r2SCAN+D3(BJ) run on Ag2GeS2Se (Cmc21) finished: conduction-band effective mass = 0.14 mₑ